[DFT-r2SCAN] ordered PbSi0.5Ge1.5 (space group P3m1): volume per atom = 28.1 Å³/atom